Simulation summary

[OFR2] hexagonal Y6GaSn2 in #189: mean density of states in a window of roughly ±0.2 eV centred on EF = 1.512 states/eV per atom